Simulation summary

Formula, System, Theory, Remark, "E_vac(modified) − E_vac(unmodified), each relative to the potential deep in the slab [eV]"
"HF/anatase-TiO2(001) (coverage 1.6 nm⁻², clean starting surface)", 1.28 nm² cell, RPBE//r2SCAN+rVV10, "a rebuilt layer, which a real surface needn't reach; the starting surface has a lower form", 0.79
initially bare amorphous InGaZnO4 surface after substitution of 2 F for each of 3.4 O atoms per nm², 1.16 nm² cell, r2SCAN+rVV10, "a rebuilt layer, which a real surface needn't reach; one patch of a glass that a learned potential made", 0.66
"Si(111), with one OH on each top Si atom, after replacing 2.6 OH per nm² by Cl", 1.15 nm² cell, RPBE//r2SCAN+rVV10, r2SCAN+rVV10 missed its lab check on level shifts, 0.65
"F-substituted rutile SnO2(110) (initially bare, 7.0 O/nm² replaced, 2 F per O)", 1.29 nm² cell, HSE06//r2SCAN+rVV10, "a rebuilt layer, which a real surface needn't reach; sensitive to the slab's thickness", 2.12
"AlN(10-10) terminated by one F per top Al and one H per top N, with 2.2 N/nm² substituted by 3 F apiece", 0.93 nm² cell, r2SCAN+rVV10, "a rebuilt layer, which a real surface needn't reach", 0.26
"4H-SiC(000-1) surface with every top-layer C capped by one H, after 6.1 H per nm² are exchanged for Cl", 0.98 nm² cell, HSE06//r2SCAN+rVV10, on the hexagonally stacked one of this polytype's two terraces; r2SCAN+rVV10 missed its lab check on level shifts, 1.99
surface obtained by adsorbing 5.1 HBr per nm² on the bare (111) face of bixbyite-structured In2O3, 1.78 nm² cell, r2SCAN+rVV10, "a rebuilt layer, which a real surface needn't reach", 0.86
"SrTiO3(001) (tetragonal, TiO2-terminated), bare before adsorption of 0.8 HBr per nm²", 1.21 nm² cell, rev-vdW-DF2//r2SCAN+rVV10, -, 0.60
"GaN(10-10), with one OH on each top Ga and one H on each top N, after replacing 4.1 OH per nm² by Cl", 0.99 nm² cell, r2SCAN+rVV10, -, 0.94
"β-Si3N4(10-10) with 4.5 NH2 and 4.5 NH per nm², after replacing 3.0 NH2 per nm² by Cl", 1.32 nm² cell, rev-vdW-DF2//r2SCAN+rVV10, -, 1.03
"a rearranged form of bare monoclinic ZrO2(001), after adsorbing 8.4 HBr per nm²", 1.07 nm² cell, HSE06//r2SCAN+rVV10, "a rebuilt layer, which a real surface needn't reach", 0.49
"diamond(111), with one H on each top C atom, after replacing 13.7 H per nm² by F", 0.88 nm² cell, RPBE//r2SCAN+rVV10, r2SCAN+rVV10 missed its lab check on level shifts, 3.55
Ge(100)-(2×1):H (one H on each dimer atom) with 3.1 H per nm² replaced by Cl, 1.28 nm² cell, RPBE//r2SCAN+rVV10, r2SCAN+rVV10 missed its lab check on level shifts, 1.00
"hydroxylated bixbyite Y2O3(111), with 3.1 bridging OH per nm², after replacing 2.1 OH per nm² by Br", 1.94 nm² cell, HSE06//r2SCAN+rVV10, -, 1.45
"α-quartz SiO2(0001) with 9.7 F per nm², after adsorption of 2.8 HF per nm²", 1.44 nm² cell, RPBE//r2SCAN+rVV10, "a rebuilt layer, which a real surface needn't reach", 0.01
"a rearranged form of hydroxylated hexagonal La2O3(0001), with OH, after replacing 5.0 OH per nm² by Br", 1.20 nm² cell, RPBE//r2SCAN+rVV10, "a rebuilt layer, which a real surface needn't reach", 2.35
"initially bare InP(110), after adsorbing 6.1 HCl per nm²", 1.47 nm² cell, RPBE//r2SCAN+rVV10, "a rebuilt layer, which a real surface needn't reach; r2SCAN+rVV10 missed its lab check on level shifts", 1.63
"initially bare rutile GeO2(110), after replacing 5.6 O per nm² by S", 1.07 nm² cell, RPBE//r2SCAN+rVV10, "a rebuilt layer, which a real surface needn't reach; sensitive to the slab's thickness", -0.10
"hydroxylated α-Al2O3(1-102), with 4.1 terminal OH and 4.1 bridging OH per nm², after replacing 8.2 OH per nm² by F", 1.22 nm² cell, RPBE//r2SCAN+rVV10, "a rebuilt layer, which a real surface needn't reach; the starting surface has a lower form", 1.28
initially bare GaAs(110) surface at HBr coverage of 6.7 nm⁻², 1.35 nm² cell, rev-vdW-DF2//r2SCAN+rVV10, "a rebuilt layer, which a real surface needn't reach; r2SCAN+rVV10 missed its lab check on level shifts", -0.33
"hydroxylated monoclinic HfO2(001), with 7.6 bridging OH per nm², after replacing 1.9 OH per nm² by Br", 1.05 nm² cell, r2SCAN+rVV10, -, 0.42
originally bare m-WO3(001) slab with 2.8 S atoms/nm² substituted on O sites, 1.08 nm² cell, rev-vdW-DF2//r2SCAN+rVV10, -, -0.65